Crystal & Symmetry & Case & Functional & Work function [eV] \\
\hline
La₆SnBi & P4/mmm & (101) surface, outermost layer 2 La, subsurface LaSn & r2SCAN & 2.56 \\
Mo₂FeB₂ & P4/mbm & (100) surface, outermost layer Fe, subsurface B & r2SCAN & 4.21 \\